According to PBEsol, La3Pd2Si2N3 in I4/mmm has a min. optical phonon freq. at Γ (imag. as negative) of 79.54 cm^-1.